Simulation summary

Compound, System, Functional, Remark, O 1s core-electron binding energy (CEBE) from the adsorbate-free substrate's vacuum level on a scale anchored to one measured line [eV], Oxygen 1s core-electron binding energy shift (ΔCEBE) from the same level in the substrate [eV], O 1s initial-state shift vs. the substrate line [eV], Final-state (screening) contribution to the O 1s binding energy shift from the substrate line [eV]
amorphous Al2O3 surface with OH at an areal density of 7.2 nm⁻², "surface O atom (bonded to 2 H and Al; donating an H bond to O; level with the adsorbate-free surface's top heavy atom) beside reacted CF3COOH (split into C2F3O2 (on Al) and H (on O)), at a coverage of 0.90/nm²", r²SCAN ΔSCF on r²SCAN+rVV10 geometries, "its lab check passed, but had no case like this; one small patch, and a learned potential made the glass; the surface is metastable, as it has a lower form; other products may be lower", 540.05, 4.02, 2.60, 1.42